[r²SCAN] ZnInGaO4 in R3m, Nb on Zn's site: closest niobium–oxygen distance, charge state +3 = 1.86 Å, off-center displacement of Nb (charge state +3) = 0.02 Å, closest niobium–oxygen distance, charge state +2 = 1.90 Å, off-center displacement of Nb (charge state +2) = 0.11 Å
[a mean-field microkinetic model on rev-vdW-DF2 (worse than guessing on published processes)] NiSi thermal ALD recipe (first pulse: Ni(TMEDA)Cl2, second pulse: SiH4, substrate: Ni/Si-terminated NiSi(111)), doses: 10 Pa for 2 s then 100 Pa for 10 s, with 5 s purges, tmeda: tetramethylethylenediamine (remark: this model missed its lab check; growth from the precursor alone may be false; the model has no sink for the precursor's carbon, so any that stays limits growth; some by-products' volatility is assumed; no growth of NiSi; that may be false, as this functional puts deposition too far uphill; not yet steady): net Ni growth per cycle at 100 °C = 0.073 atoms/nm², net Si growth per cycle at 100 °C = 0.037 atoms/nm²
[optB88-vdW//rev-vdW-DF2] on Rh(211), the step Rh(CH3C(O)CHC(CH2)O)(a) → Rh(a) + CH3C(O)CHC(CH2)O(a) (remark: this method puts whole depositions too far uphill): ΔE of reaction with adsorbates at infinite separation = 0.37 eV
[r²SCAN+rVV10] bare W(110) slab, reaction Hf(NMe2)4 → Hf(NMe2)3* + NMe2* (Hf(NMe2)4 = tetrakis(dimethylamido)hafnium) at a full inhibitor layer of C6H6 (bound by C6H6 → C6H5* + ½ H2; 2.7 per nm²), supercell area of 1.48 nm² (remark: not checked against measurements; from a constrained structure, not a true saddle; the inhibitors move aside, over an unknown barrier): TS energy relative to separated reactants = 2.04 eV, ΔE‡ (from the adsorbed state) = 3.00 eV, ETS(inhibited) − ETS(uninhibited), each at its best site = 5.63 eV
[ωB97M-V/SMD//B3LYP-D4] the aqueous oxidation of the Si-Sn bond of SiF3-SnH3 (a cluster model of SiGeSn) by HO2⁻, 3 further explicit waters, etchant at 1 mol/L, multistep oxidation (remark: this method missed its lab check; no saddle was found, so a constrained structure stands in for it; in ωB97M-V/SMD it lies below a neighboring minimum, so is no barrier from that side): relative Gibbs energy of the third transition state (Si-O bond formation, 25 °C, separated reactants = 0) = -51.2 kJ mol⁻¹
[LDA] TiO2 (rutile phase, 8-f.u. supercell, 2 Ti replaced with Ce), single SQS, zero stress, space group P1, ideal rutile axes with a ≤ b (remark: not checked against measurements; the rutile cell is partly reconstructed; the cell is polar, so this may be a frozen ferroelectric's response; undoped rutile TiO2 comes out much too soft; includes local shifts around the defects): P_ionic from formal oxidation states = 11.8 μC/cm2
[transition-state theory on rev-vdW-DF2//r²SCAN+rVV10] amorphous SiO2 surface with an OH density of 4.1 nm⁻², tricarbonyl(trimethylenemethane)ruthenium adsorbed on a full inhibitor layer of tris(dimethylamino)(methyl)silane (bound by SiMe(NMe2)3 + H* → SiC5H15N2* + C2H7N; 1.4 per nm²), supercell area of 1.45 nm² (remark: not checked against measurements; one patch of a glass that a learned potential made; the slab has a lower form; with estimated vibrations): Arrhenius activation energy of molecular desorption at 250 °C = 0.48 eV, lg(k_des/s⁻¹), molecular desorption, T = 150 °C = 11.8, lg(k_des/s⁻¹), molecular desorption, T = 250 °C = 12.9
[PBE0-D3(BJ)//ωB97X-D3(BJ)] gas-phase dissociative ionization e⁻ + TiCp2Cl2 → TiCp2Cl + Cl⁺ + 2 e⁻ (remark: not checked against measurements): thermodynamic threshold energy at 0 K = 16.05 eV
[PBE0-D4//rev-vdW-DF2] solid Fe(tmeda)(hfac)2, molecular crystal, sp. gr. C2/c, Z(primitive) = 2 (remark: the same calculation in rev-vdW-DF2 missed its lab check on differences between like compounds): electronic sublimation energy (no vibrational corrections) = 103.2 kJ mol⁻¹, enthalpy of sublimation at 298 K, estimated as the static sublimation energy minus 2RT = 98.3 kJ mol⁻¹, D4 vdW part of the vibrationless sublimation energy = 109.5 kJ mol⁻¹
[ωB97M-V//ωB97X-D3(BJ)] gas-phase fragmentation [AlOCl2]⁺ (rearranged structure) → [AlOCl]⁺ + Cl (remark: not checked against measurements): E_diss at 0 K = 2.94 eV
[PBEsol ΔSCF on HSE06 geometries] SiO2 film on (11-20)-oriented 4H-SiC, Si atom (bonded to 4 C at 1.78 to 1.90 Å; bonded to the added C; 5.1 Å into the 4H-SiC from the interface) at interstitial C (charge 0; spin moment 2 μB; 6.4 Å into the 4H-SiC from the interface) in a stack (remark: atoms' shifts narrowly missed their lab check; one small model of the interface; the frozen core made Si's shifts 12% too large in test molecules): initial-state term of the Si 2p XPS chemical shift, measured from the mean peak position within the 4H-SiC of the defect-free model = -0.29 eV, Si 2p CLS, final-state part (ref. mean line inside defect-free 4H-SiC) = -0.04 eV
[PBEsol ΔSCF on r²SCAN+rVV10 geometries] clean RuAl(110), N atom (bonded to H, and to Al and 2 Ru of the surface) of intact adsorbed NH, surface coverage 1.00 nm⁻² (remark: not checked against measurements): N 1s CLS relative to N coordinated to 3 H in an isolated NH3 molecule, with the pre-adsorption surface work function added = -3.37 eV